Simulation summary

Cs adatom on free-standing 1L 1H-MoSe₂ with one V_Mo point defect by RPBE on r²SCAN+rVV10 geometries (remark: not checked against measurements; assumes that the spin changes freely) → penetration barrier through the sheet from the landing site 5.07 eV
one Sc atom on free-standing monolayer h-BN with a four-atom hole (one N and its three neighbours) whose 6 rim atoms each carry one H by HSE06+rVV10 on r²SCAN+rVV10 geometries (remark: not checked against measurements; a trap on the path costs more to leave) → penetration barrier through the sheet from the landing site 1.04 eV
one Cr adatom on free-standing monolayer 1H-MoS₂ with two S vacancies, one per face at the closest possible separation, under 2% biaxial tensile strain by r²SCAN+rVV10 (remark: not checked against measurements; the top is a crossing of two electronic states; assumes that the spin changes freely) → penetration barrier through the sheet from the landing site 2.30 eV
one cadmium atom on an unsupported 1T-TiS₂ monolayer with two sulfur vacancies, one on each side, at the closest possible distance by HSE06+rVV10 on r²SCAN+rVV10 geometries (remark: not checked against measurements; the empty opening is metastable; assumes that the spin changes freely) → penetration barrier through the sheet from the landing site 2.05 eV
single Re atom on S-deficient freestanding monolayer 1H-WS₂, two neighbouring S atoms removed from the top surface by rev-vdW-DF2 on r²SCAN+rVV10 geometries (remark: not checked against measurements; from below, a trap on the path costs more to leave; assumes that the spin changes freely) → Eb(top→bottom) through the sheet, referenced to the landing site 3.41 eV, out-of-plane diffusion barrier across the sheet from the bottom side, from the landing site 2.39 eV
one Nb atom on a free-standing 1H-WSe₂ sheet missing one complete WSe_6 trigonal prism by rev-vdW-DF2 on r²SCAN+rVV10 geometries (remark: not checked against measurements; the top is a crossing of two electronic states; the empty opening is metastable; leaving the opening costs more) → penetration barrier through the sheet from the landing site 0.50 eV
Cd/1T-SnS₂ monolayer with one upper-face S monovacancy (one Cd atom, no substrate) by rev-vdW-DF2 on r²SCAN+rVV10 geometries (remark: not checked against measurements; may not be converged; a trap on the path costs more to leave; from below, a trap on the path costs more to leave) → Eb(top→bottom) through the sheet, referenced to the landing site 0.85 eV, out-of-plane diffusion barrier across the sheet from the bottom side, from the landing site 0.68 eV
one Ca atom on free-standing monolayer 1H-MoSe2 with a vacancy of one Mo and three of its Se neighbours (cut from the upper face) by HSE06+rVV10 on r²SCAN+rVV10 geometries (remark: not checked against measurements; the saddle is unconfirmed; leaving the opening costs more) → Eb(top→bottom) through the sheet, referenced to the landing site 0.77 eV, out-of-plane diffusion barrier across the sheet from the bottom side, from the landing site 0.60 eV